Calculated properties

At the MS0 level, SnGe₂O₆ [Ima2, #46] shows a calculated energy gap of 2.73 eV.
According to PBEsol, RbCu3S2 [C2/m] has a lowest optical phonon frequency at Γ (imaginary shown as negative) of 43.24 cm-1.